Simulation summary

Task: estimate the DFT (r2SCAN) result for CrFe12Ge3 (space group Pm-3m).
Answer: volume 11.9 Å³ per atom

Q: What does r²SCAN+U give for FeP2O7 (space group C2/m)?
A: The electron mass (along b) is 18 m_e.

Task: estimate the r²SCAN+rVV10 result for triclinic C$_{17}$H$_{14}$BrNO$_4$ (space group P$\bar{1}$).
Answer: quadrupole coupling size (Br) 549 MHz and highest NQR line (Br) 275 MHz

Q: What does r²SCAN+U give for orthorhombic FeF$_4$ (iron(IV) fluoride) (space group P2$_1$2$_1$2$_1$)?
A: The Curie temperature is 81 K, the mean field temperature is 131 K, the Curie Weiss temperature is 131 K, the magnon bandwidth is 34 meV, the spin wave stiffness is 33 meV Å² and the exchange stiffness is 0.86 pJ/m.

Q: What does DFT (r2SCAN) give for monoclinic ordered NiGe$_{0.75}$Si$_{0.25}$ (space group P2$_1$/m)?
A: The elastic constant (C44) is 87.3 GPa, the elastic constant (C55) is 122 GPa, the elastic constant (C66) is 122 GPa, the elastic constant (C15) is 4.7 GPa, the elastic constant (C25) is -0.6 GPa and the elastic constant (C35) is -6.9 GPa.

Q: What does r²SCAN+rVV10 give for rhombohedral YbBr$_3$ (ytterbium tribromide) (space group R$\bar{3}$)?
A: The electrons per atom (filled shells, Yb 5d) is 1.9, the electrons per atom (filled shells, Yb 4f) is 13.2, the band centre from the valence band top (filled shells, Yb 4f) is -1.58 eV, the electrons per atom (filled shells, Br 4p) is 5.3 and the band centre from the valence band top (filled shells, Br 4p) is -1.37 eV.

Q: What does DFT (r2SCAN) give for orthorhombic Fe14 Ga1 Ge1 (space group Cmmm)?
A: The volume is 12.0 Å³ per atom.

Q: What does hybrid DFT (HSE06) give for tetragonal Am1 Cu1 O6 Ra2 (space group I4/mmm)?
A: The calculated least direct gap is 1.80 eV.